First-principles data

| compound | system | method | remark | ¹⁷O quadrupolar coupling constant C_Q [MHz] | EFG tensor asymmetry |
|---|---|---|---|---|---|
| InGaZnO4 (amorphous, low density, 5.53 g/cm³) | O atom (bonded to 1 In and 2 Ga; 3.45 Å from the defect) at an O vacancy (charge +2; the missing O was bonded to 2 In, 1 Ga and 1 Zn; nearest metals Ga at 2.2 Å, In at 2.3 Å, In at 2.6 Å, Zn at 3.7 Å and Zn at 3.7 Å) | r2SCAN | such values missed their lab check; a learned potential made the glass; includes a lasting rearrangement of the glass | 4.56 | 0.41 |